Computed values

* Hf6CoBi2 [#189]: r²SCAN modulus of the bismuth nuclear quadrupole coupling e²Qq/h 48.5 MHz, maximum bismuth nuclear quadrupole resonance (NQR) frequency 8.08 MHz
* La2Co2Ge2N [#12]: r²SCAN modulus of the cobalt nuclear quadrupole coupling e²Qq/h 31.7 MHz, maximum cobalt nuclear quadrupole resonance (NQR) frequency 6.79 MHz, principal component of the electric field gradient at the germanium site 8.62 ×10²¹ V/m², (V_xx − V_yy)/V_zz at the Ge site 0.26, modulus of the germanium nuclear quadrupole coupling e²Qq/h 40.9 MHz, maximum germanium nuclear quadrupole resonance (NQR) frequency 6.77 MHz
* SrLa3Sb3 [#198]: r²SCAN+rVV10 modulus of the antimony nuclear quadrupole coupling e²Qq/h 91.4 MHz, maximum antimony nuclear quadrupole resonance (NQR) frequency 27.3 MHz
* LaIr3Pd2 [#191]: r²SCAN modulus of the palladium nuclear quadrupole coupling e²Qq/h 127 MHz, maximum palladium nuclear quadrupole resonance (NQR) frequency 38.1 MHz